First-principles data

| Crystal | Space group | System | Functional | Result |
|---|---|---|---|---|
| orthorhombic Ba<sub>3</sub>SrIr<sub>8</sub>Cu<sub>2</sub>Sb<sub>6</sub> | Fmm2 | - | PBEsol | average DOS within approximately ±0.4 eV of the Fermi level 0.561 states/eV per atom; ΔH<sub>mix</sub> relative to Sr<sub>2</sub>Ir<sub>4</sub>CuSb<sub>3</sub> (P-4m2) and Ba<sub>2</sub>Ir<sub>4</sub>CuSb<sub>3</sub> (P-4m2) 0.249 meV atom⁻¹ |
| monoclinic IrCo<sub>7</sub>Ni<sub>2</sub> | C2/m | (100) slab, 6.2 Å thick layer | LDA | average DOS within approximately ±0.2 eV of the Fermi level 1.472 states/eV per atom; spin polarisation near the Fermi level -51.63 %; maximum local spin moment 1.773 μB |
| A15 Ti3Ir | Pm-3n | Re substituting for Ir, 1 in 8 | r2SCAN | unit-cell parameter a 5.000 angstrom; mean distance between the dopant and its 12 nearest neighbours 2.802 angstrom; relative change in volume per atom 0.258 % |
| monoclinic Sr<sub>2</sub>PdNiAs<sub>4</sub> | Pm | - | r2SCAN | average DOS within approximately ±0.4 eV of the Fermi level 0.371 states/eV per atom |